First-principles data

[r2SCAN with HSE06 band edges] Mg₂AsN₃ (space group Cmc2₁), V_As center (remark: further charges may be stable): 0–0 transition energy for hole capture starting from charge state -1 = 2.11 eV, relaxation energy E_rel (hole capture, initial charge -1) = 0.79 eV, mean phonon energy of the q → q + 1 hole-capture transition with q = -1 = 54 meV, classical NMP hole-capture barrier (initial charge state -1) = 0.55 eV, Eem (radiative h⁺ capture, initial charge -1) = 1.32 eV, emission FWHM at 300 K for hole capture in charge state -1 = 0.55 eV
[r2SCAN+rVV10] CrNaP₂Se₆ (space group C2): energy cost of exfoliation per unit area (ΔE_exf) = 15.2 meV/Å^2, E_exfoliation = 54 meV per atom, monolayer ionization potential = 6.04 eV, electron affinity of the monolayer = 4.68 eV, single-layer total magnetization = 3 μB per formula unit
[PBE0] beta-silicon nitride, Ge_Si–Ge_Si (remark: Ge_Si–Ge_Si(-4) has rearranged away from the named sites; Ge_Si–Ge_Si(-4) may not be converged; some electrons of Ge_Si–Ge_Si(-4) may be the host's own): pairing energy for Ge_Si²⁻ + Ge_Si²⁻ ⇌ (Ge_Si-Ge_Si)⁴⁻ (positive = bound) = -1.48 eV
[DFT-r2SCAN] InCuSr₂O₃S(101) slab (space group P4/nmm), O-terminated, with In beneath, from the bulk band edges: E_vac − E_CBM = 2.43 eV
[r2SCAN+rVV10 with HSE06 band edges] La₄N₂Se₃ (space group C2/c), V_N center, in the growth that favours it most (remark: further charges may be stable): midgap formation energy = -0.60 eV
[DFT-r2SCAN] HfO2, F migration by the vacancy mechanism, polar orthorhombic, on O's site, paired with a vacancy of O, charge +1 (remark: At the highest saddle the closed shell isn't the lowest electronic state; If the spin changes on the way, to 2 unpaired electrons, the barrier in r2SCAN could be as low as 2.42 eV; If the spin changes on the way, to 2 unpaired electrons, the barrier in HSE06 could be as low as 2.57 eV; In r2SCAN, in the smaller cell, this record's own spin lies at only 1.73 eV at the highest saddle of the path with 2 unpaired electrons; this method missed its lab check): energy barrier to migration along [0 0 1] = 2.74 eV
[r2SCAN+rVV10] sodium diselenide (Na₂Se₂) (space group P6₃/mmc), (10-11)-oriented surface, terminated by half a plane of Na, with Na and Se beneath, from the bulk band edges: E_vac − E_CBM = 2.61 eV
[r2SCAN+rVV10 with HSE06 band edges] In2SeS2 (space group P-3m1), Se vacancy, in the growth that favours it most (remark: further charges may be stable; By its imaginary polar vibration the perfect crystal would distort at 0 K, and these numbers are for the undistorted form): formation energy in the +2 charge state with the Fermi level at the valence band maximum = -2.08 eV, formation energy in the +1 charge state with the Fermi level at the valence band maximum = -1.03 eV, formation energy in the 0 charge state with the Fermi level at the valence band maximum = 0.03 eV